r²SCAN+rVV10 run on bilayer of MnSb2F12 (remark: this method failed a lab check: normal stiffness) finished: normal stiffness = 57.4 GPa/nm
r2SCAN meta-GGA run on crystalline W3MoN4 on an amorphous HfSiO4 substrate, with 4.5 interfacial O atoms per nm² (remark: a learned potential made the glass) finished: work function of the parted electrode = 5.564 eV
r²SCAN+rVV10 run on HfIr3 (110) grown on ZnIn2Se4 (100) (remark: this method failed a lab check: work of separation) finished: work of separation = 2.41 J/m²
r2SCAN meta-GGA run on Ti in Rh at 400 K finished: free energy of segregation to grain boundaries = -0.164 eV, segregation energy at the deepest site = -0.181 eV, volume added per dissolved atom = 1.082 Å³